## bixbyite In2O3 (Ia-3), Sr on In's site, S6-symmetric In site, charge -1
HSE06 results
on-site IFC of Sr (softest axis): 5.9 eV/Å²
Sr self-force constant in the principal direction of intermediate stiffness: 14.1 eV/Å²
on-site IFC of Sr (stiffest axis): 14.1 eV/Å²